First-principles data

Task: estimate the r2SCAN+rVV10 result for Pa$_2$GeS$_6$ in Pnnm, No. 58.
Answer: electrons per atom (filled shells, S 3p) 4.3 and band centre from the valence band top (filled shells, S 3p) -2.40 eV

Task: estimate the DFT-r2SCAN result for CrV3S6 in P6322.
Answer: mean Bader basin volume (Cr) 9.7 Å³, mean Bader basin volume (V) 9.4 Å³ and mean Bader basin volume (S) 20.8 Å³

Task: estimate the r2SCAN+rVV10 result for Rb$_4$Sm$_3$BiS$_8$ in R-3m, No. 166.
Answer: electron mass (in the ab plane) 0.63 m_e and electron mass (along c) 0.76 m_e

Task: estimate the DFT-r2SCAN result for Y3NiSn5 in P-62m.
Answer: mean Bader charge (Y) 1.57 e, mean Bader charge (Ni) -0.72 e and mean Bader charge (Sn) -0.80 e